Calculated properties

interstitial hydrogen close to the interface of a-Al$_{2}$O$_{3}$ on 1L WSe$_{2}$, 3.3 Å from interface 2 in a-Al$_{2}$O$_{3}$, bonded to 1 O for q = +1 and to 2 Al for q = -1; HSE06+D3(BJ) (remark: one site in one model; includes a wider rearrangement of the stack; this method missed its lab check; includes rebonding); ΔQ (+1/-1) 17.1 amu^½ Å
dissociation of adsorbed RuCl4 into adsorbed RuCl3 and Cl on B-precovered Ru(0001) (23.6 B atoms per nm²), 1.02 nm² cell; rev-vdW-DF2 (remark: the layer has a lower arrangement that the search missed; the barrier may be far too high, as the path may not begin at the reactant's lowest pose; the layer rearranges into a higher form than its reference, and a lower one may exist; the search may have missed a lower arrangement of the layer); Ru-Cl bond length in the transition state (breaking bond) 2.76 Å; imaginary frequency of the transition state (magnitude, rigid slab) 40 cm-1; net charge on the adsorbate at the saddle point (Bader partitioning) -1.55 e; ZPE correction to the forward barrier -0.02 eV